| Formula | Space group | System | Method | Result |
|---|---|---|---|---|
| MnAg5 | Cmmm | - | LDA | net spin moment 0.7 μ_B/atom |
| Cd5ZnSSe5 | P3m1 | -3% (0001) biaxial strain, out-of-plane dimension fixed | HSE06 | calculated smallest valence-to-conduction band gap at the same k-point 1.594 eV; hole conductivity effective mass (directional harmonic mean) 0.347 m_e; mean in-plane stress σ_∥ (positive = tensile) -3.921 GPa |
| SrLaAgZn | Pm | - | r²SCAN | calculated band-gap energy 0.0 eV |
| Fe2Pt2Ni7 | C2/m | - | r²SCAN | net spin moment 1.1 μ_B/atom |